Calculated properties

r2SCAN-D4//ωB97X-D3(BJ) predicts that the Mn(SiH3)(CO)3 + CO dissociation channel of the isolated Mn(SiH3)(CO)4 molecule (remark: not checked against measurements; the double hybrid and the other functionals disagree; a ground state's spin is unsure) has a BDE at 0 K of 2.00 eV.